r²SCAN run on TiWAl10 (P312), +0.5% equibiaxial strain in (0001) (remark: doubtful) finished: atomic volume = 15.6 Å^3/atom
HSE run on TiCoP (F-43m) finished: computed smallest direct gap = 3.127 eV
vdW-DF2 run on Co2CuIn2 (I4/mmm), +2.4% uniaxial strain along [100], other dimensions held finished: computed band gap E_g = 0.00 eV
vdW-DF2 run on CaFeIrGe2 (I-4m2), +1.5% equibiaxial strain in (100) finished: net magnetic moment μ = 0.33 μ_B/atom